{"formula": "wurtzite CdS (P63mc) with In on 6.25% of the Cd sites (1.2×10²¹ cm⁻³)", "case": "periodic array of neutral dopants, at the undoped r2SCAN+rVV10 lattice, no spin-orbit coupling", "xc": "LAK on r2SCAN geometries", "remark": "not checked against measurements; the mass is rough, as the band is strongly mixed", "band velocity relative to the undoped band's (corrected for the array's band folding, at the Fermi surface)": 0.94}
{"formula": "AlN (space group P63mc) doped with 1.3×10²¹ cm⁻³ Tl (2.78% of the Al sublattice)", "case": "neutral dopants arranged periodically, fixed undoped r2SCAN cell, without spin-orbit interaction", "xc": "LAK on r2SCAN geometries", "remark": "not checked against measurements", "band velocity relative to the undoped band's (corrected for the array's band folding, conduction band, at the level that one electron per dopant would reach)": 0.94, "spectral weight kept by the unfolded band (conduction band, at the level that one electron per dopant would reach) [%]": 85, "share of the band on Tl (conduction band, at the level that one electron per dopant would reach) [%]": 4.8, "share of the band on the replaced atom before doping (conduction band, at the level that one electron per dopant would reach) [%]": 1.9}
{"formula": "AlAs (F-43m) with Be replacing 3.12% of the Al atoms (6.8×10²⁰ cm⁻³)", "case": "neutral dopants arranged periodically, fixed undoped r2SCAN cell, without spin-orbit interaction", "xc": "r²SCAN", "remark": "not checked against measurements", "band velocity relative to the undoped band's (corrected for the array's band folding, at the Fermi surface)": 1, "spectral weight kept by the unfolded band (at the Fermi surface) [%]": 97, "share of the band on Be (at the Fermi surface) [%]": 1.1, "share of the band on the replaced atom before doping (at the Fermi surface) [%]": 0.5}
{"formula": "Zn₂SnO₄ (P₄₁₂₂) with Mo at 3.1×10²¹ cm⁻³ on 12.5% of Zn sites", "case": "neutral impurity under periodic boundary conditions, site surrounded by 6 O, cell held at the undoped r2SCAN lattice, without spin-orbit coupling", "xc": "TASK on r2SCAN geometries", "remark": "not checked against measurements", "band velocity relative to the undoped band's (corrected for the array's band folding, at the Fermi surface)": 0.89, "spectral weight kept by the unfolded band (at the Fermi surface) [%]": 92, "share of the band on Mo (at the Fermi surface) [%]": 3.8, "share of the band on the replaced atom before doping (at the Fermi surface) [%]": 1.6}
{"formula": "Fd-3m germanium host with zinc impurities at 3.12% occupancy of the Ge site (1.4×10²¹ cm⁻³)", "case": "periodically repeated neutral dopants, lattice constants fixed at the undoped r2SCAN values, no SOC, L-point conduction band edge", "xc": "HSE06 on r2SCAN geometries", "remark": "not checked against measurements; the mass is rough, as the band is strongly mixed", "band velocity relative to the undoped band's (corrected for the array's band folding, at the Fermi surface)": 1.01}
{"formula": "3C-SiC (F-43m) with Pb on 3.12% of the Si sites (1.5×10²¹ cm⁻³)", "case": "periodic array of neutral dopants, at the undoped r2SCAN lattice, no spin-orbit coupling", "xc": "TASK on r2SCAN geometries", "remark": "not checked against measurements", "band velocity relative to the undoped band's (corrected for the array's band folding, conduction band, at the level that one electron per dopant would reach)": 0.98, "spectral weight kept by the unfolded band (conduction band, at the level that one electron per dopant would reach) [%]": 93, "share of the band on Pb (conduction band, at the level that one electron per dopant would reach) [%]": 2.3, "share of the band on the replaced atom before doping (conduction band, at the level that one electron per dopant would reach) [%]": 2.3}
{"formula": "tetragonal SnO₂ (P42/mnm) doped with 5.7×10²⁰ cm⁻³ Br (1.04% of the O sites)", "case": "neutral dopants in a periodic supercell, undoped r2SCAN lattice parameters, C_2v site symmetry, without SOC", "xc": "LAK on r2SCAN geometries", "remark": "not checked against measurements; another form is close in energy, and other methods may prefer it", "band velocity relative to the undoped band's (corrected for the array's band folding, at the Fermi surface)": 0.99, "spectral weight kept by the unfolded band (at the Fermi surface) [%]": 97, "share of the band on Br (at the Fermi surface) [%]": 0.7, "share of the band on the replaced atom before doping (at the Fermi surface) [%]": 0.4}
{"formula": "Si3Ge (P-4m2) with Tl on 1.04% of the Si sites (3.8×10²⁰ cm⁻³)", "case": "ordered alloy, periodic array of neutral dopants, site beside 2 Si and 2 Ge, at the undoped r2SCAN lattice, site symmetry mm2, no spin-orbit coupling", "xc": "r²SCAN", "remark": "not checked against measurements; another form is close in energy, and other methods may prefer it; the mass is rough, as the band is strongly mixed", "band velocity relative to the undoped band's (corrected for the array's band folding, at the Fermi surface)": 0.89}
{"formula": "wurtzite CdSe (P63mc) with Al on 6.25% of the Cd sites (1.1×10²¹ cm⁻³)", "case": "periodic array of neutral dopants, at the undoped r2SCAN+rVV10 lattice, no spin-orbit coupling", "xc": "LAK on r2SCAN geometries", "remark": "not checked against measurements", "band velocity relative to the undoped band's (corrected for the array's band folding, at the Fermi surface)": 1, "spectral weight kept by the unfolded band (at the Fermi surface) [%]": 92, "share of the band on Al (at the Fermi surface) [%]": 4.3, "share of the band on the replaced atom before doping (at the Fermi surface) [%]": 2.9}
{"formula": "F-43m ZnTe with [As_Te] = 1.1×10²¹ cm⁻³ (6.25% of Te sites)", "case": "periodic impurity array (q = 0), undoped r2SCAN+rVV10 latt. params., w/o SOC", "xc": "r²SCAN", "remark": "not checked against measurements", "band velocity relative to the undoped band's (corrected for the array's band folding, at the Fermi surface)": 1, "spectral weight kept by the unfolded band (at the Fermi surface) [%]": 87, "share of the band on As (at the Fermi surface) [%]": 8.8, "share of the band on the replaced atom before doping (at the Fermi surface) [%]": 5.2}
{"formula": "2H-WSe2 (P63/mmc) with Ru on 4.17% of the W sites (6.7×10²⁰ cm⁻³)", "case": "bulk layered crystal, periodic array of neutral dopants, at the undoped r2SCAN+rVV10 lattice, site symmetry mm2, no spin-orbit coupling", "xc": "LAK on r2SCAN+rVV10 geometries", "remark": "not checked against measurements; another form is close in energy, and other methods may prefer it", "band velocity relative to the undoped band's (corrected for the array's band folding, conduction band, at the level that one electron per dopant would reach)": 1.02, "spectral weight kept by the unfolded band (conduction band, at the level that one electron per dopant would reach) [%]": 60, "share of the band on Ru (conduction band, at the level that one electron per dopant would reach) [%]": 3.5, "share of the band on the replaced atom before doping (conduction band, at the level that one electron per dopant would reach) [%]": 3.2}
{"formula": "Mg-doped 3C-SiC (F-43m, 7.6×10²⁰ cm⁻³, 1.56% of Si sites substituted)", "case": "neutral dopants arranged periodically, fixed undoped r2SCAN cell, without spin-orbit interaction", "xc": "r²SCAN", "remark": "not checked against measurements", "band velocity relative to the undoped band's (corrected for the array's band folding, valence band, at the level that one hole per dopant would reach)": 0.82, "spectral weight kept by the unfolded band (valence band, at the level that one hole per dopant would reach) [%]": 69, "share of the band on Mg (valence band, at the level that one hole per dopant would reach) [%]": 1.1, "share of the band on the replaced atom before doping (valence band, at the level that one hole per dopant would reach) [%]": 0.4}
{"formula": "Zn₂SnO₄ (P₄₁₂₂) with In at 3.1×10²¹ cm⁻³ on 12.5% of Zn sites", "case": "periodic supercell, dopant charge state q = 0, site next to 4 O, undoped r2SCAN cell parameters, site point group 2, SOC not included", "xc": "TASK on r2SCAN geometries", "remark": "not checked against measurements; another form is close in energy, and other methods may prefer it", "band velocity relative to the undoped band's (corrected for the array's band folding, at the Fermi surface)": 1.04, "spectral weight kept by the unfolded band (at the Fermi surface) [%]": 91, "share of the band on In (at the Fermi surface) [%]": 16, "share of the band on the replaced atom before doping (at the Fermi surface) [%]": 3.1}
{"formula": "tantalum-doped Zn₂SnO₄ (P₄₁₂₂) (Ta on 6.25% of Sn sites, 7.7 × 10²⁰ Ta atoms per cm³)", "case": "neutral dopants arranged periodically, fixed undoped r2SCAN cell, without spin-orbit interaction", "xc": "r²SCAN", "remark": "not checked against measurements", "band velocity relative to the undoped band's (corrected for the array's band folding, at the Fermi surface)": 0.98, "spectral weight kept by the unfolded band (at the Fermi surface) [%]": 98, "share of the band on Ta (at the Fermi surface) [%]": 0.6, "share of the band on the replaced atom before doping (at the Fermi surface) [%]": 1.3}
{"formula": "Br_Se-doped wurtzite CdSe (P63mc, 2.78% of Se sites, 4.9×10²⁰ cm⁻³)", "case": "periodic impurity array (q = 0), undoped r2SCAN+rVV10 latt. params., w/o SOC", "xc": "HSE06 on r2SCAN geometries", "remark": "not checked against measurements", "band velocity relative to the undoped band's (corrected for the array's band folding, at the Fermi surface)": 1, "spectral weight kept by the unfolded band (at the Fermi surface) [%]": 98, "share of the band on Br (at the Fermi surface) [%]": 1.3, "share of the band on the replaced atom before doping (at the Fermi surface) [%]": 1.5}
{"formula": "AlAs (F-43m) with Si replacing 3.12% of the Al atoms (6.8×10²⁰ cm⁻³)", "case": "neutral dopants arranged periodically, fixed undoped r2SCAN cell, without spin-orbit interaction", "xc": "HSE06 on r2SCAN geometries", "remark": "not checked against measurements", "band velocity relative to the undoped band's (corrected for the array's band folding, at the Fermi surface)": 0.94, "spectral weight kept by the unfolded band (at the Fermi surface) [%]": 90, "share of the band on Si (at the Fermi surface) [%]": 8.2, "share of the band on the replaced atom before doping (at the Fermi surface) [%]": 1.8}
{"formula": "In₂O₃ in the Ia-3 structure with 3.12% substitution of In by Se (9.5×10²⁰ cm⁻³)", "case": "periodic supercell, dopant charge state q = 0, site next to 6 O, undoped r2SCAN cell parameters, site point group 1, SOC not included", "xc": "TASK on r2SCAN geometries", "remark": "not checked against measurements; another form is close in energy, and other methods may prefer it", "band velocity relative to the undoped band's (corrected for the array's band folding, at the Fermi surface)": 0.95, "spectral weight kept by the unfolded band (at the Fermi surface) [%]": 90, "share of the band on Se (at the Fermi surface) [%]": 1.7, "share of the band on the replaced atom before doping (at the Fermi surface) [%]": 1.7}
{"formula": "cubic SiC (3C, F-43m) with 3.12% of the carbon atoms replaced by lead (1.5×10²¹ cm⁻³)", "case": "neutral dopants arranged periodically, fixed undoped r2SCAN cell, without spin-orbit interaction", "xc": "r²SCAN", "remark": "not checked against measurements", "band velocity relative to the undoped band's (corrected for the array's band folding, conduction band, at the level that one electron per dopant would reach)": 1.02, "spectral weight kept by the unfolded band (conduction band, at the level that one electron per dopant would reach) [%]": 78, "share of the band on Pb (conduction band, at the level that one electron per dopant would reach) [%]": 5.6, "share of the band on the replaced atom before doping (conduction band, at the level that one electron per dopant would reach) [%]": 0.9}
{"formula": "heavily Sc-doped ZnO (P6₃mc) at a doping level of 5.9×10²⁰ cm⁻³ (1.39% of Zn replaced)", "case": "neutral dopants arranged periodically, fixed undoped r2SCAN cell, without spin-orbit interaction", "xc": "LAK on r2SCAN geometries", "remark": "not checked against measurements", "band velocity relative to the undoped band's (corrected for the array's band folding, at the Fermi surface)": 0.99, "spectral weight kept by the unfolded band (at the Fermi surface) [%]": 99, "share of the band on Sc (at the Fermi surface) [%]": 0.6, "share of the band on the replaced atom before doping (at the Fermi surface) [%]": 0.7}
{"formula": "cubic ZnS (F-43m) with Cl/(Cl+S) = 1.56% (4.0×10²⁰ cm⁻³)", "case": "neutral dopants arranged periodically, fixed undoped r2SCAN cell, without spin-orbit interaction", "xc": "r²SCAN", "remark": "not checked against measurements", "band velocity relative to the undoped band's (corrected for the array's band folding, at the Fermi surface)": 0.98, "spectral weight kept by the unfolded band (at the Fermi surface) [%]": 94, "share of the band on Cl (at the Fermi surface) [%]": 1.7, "share of the band on the replaced atom before doping (at the Fermi surface) [%]": 0.9}
{"formula": "MgZnO₂ (Pmc2₁) containing 6.6×10²⁰ cm⁻³ Ga dopants on Zn sites (Ga occupancy of 3.12% of the Zn sites)", "case": "atomically ordered alloy, neutral dopants on a regular lattice, r2SCAN cell of the dopant-free crystal, SOC off", "xc": "r²SCAN", "remark": "not checked against measurements", "band velocity relative to the undoped band's (corrected for the array's band folding, at the Fermi surface)": 1, "spectral weight kept by the unfolded band (at the Fermi surface) [%]": 98, "share of the band on Ga (at the Fermi surface) [%]": 2.3, "share of the band on the replaced atom before doping (at the Fermi surface) [%]": 1.0}
{"formula": "Ge-doped diamond (Fd-3m) with [Ge] = 1.4×10²¹ cm⁻³ (0.781 at.% on C sites)", "case": "neutral dopants arranged periodically, fixed undoped r2SCAN cell, without spin-orbit interaction", "xc": "LAK on r2SCAN geometries", "remark": "not checked against measurements", "band velocity relative to the undoped band's (corrected for the array's band folding, conduction band, at the level that one electron per dopant would reach)": 1, "spectral weight kept by the unfolded band (conduction band, at the level that one electron per dopant would reach) [%]": 93, "share of the band on Ge (conduction band, at the level that one electron per dopant would reach) [%]": 1.2, "share of the band on the replaced atom before doping (conduction band, at the level that one electron per dopant would reach) [%]": 0.8}
{"formula": "2H-MoSe2 (P63/mmc) with Re on 4.17% of the Mo sites (6.7×10²⁰ cm⁻³)", "case": "bulk layered crystal, periodic array of neutral dopants, at the undoped r2SCAN+rVV10 lattice, no spin-orbit coupling", "xc": "TASK on r2SCAN+rVV10 geometries", "remark": "not checked against measurements", "band velocity relative to the undoped band's (corrected for the array's band folding, at the Fermi surface)": 1.02, "spectral weight kept by the unfolded band (at the Fermi surface) [%]": 85, "share of the band on Re (at the Fermi surface) [%]": 3.9, "share of the band on the replaced atom before doping (at the Fermi surface) [%]": 3.1}
{"formula": "AlN (P63mc) with B on 2.78% of the Al sites (1.3×10²¹ cm⁻³)", "case": "periodic array of neutral dopants, at the undoped r2SCAN lattice, no spin-orbit coupling", "xc": "TASK on r2SCAN geometries", "remark": "not checked against measurements", "band velocity relative to the undoped band's (corrected for the array's band folding, conduction band, at the level that one electron per dopant would reach)": 0.90, "spectral weight kept by the unfolded band (conduction band, at the level that one electron per dopant would reach) [%]": 79, "share of the band on B (conduction band, at the level that one electron per dopant would reach) [%]": 6.0, "share of the band on the replaced atom before doping (conduction band, at the level that one electron per dopant would reach) [%]": 1.8}